compound & symmetry & theory & calculated Kane energy parameter of the lowest vertical band-to-band transition [eV] \\
\hline
HgCu$_{2}$SiTe$_{2}$Se$_{2}$ & C2 & r2SCAN+rVV10 & 1.64 \\
HgSO4 & Cmcm & r2SCAN meta-GGA & 0.00 \\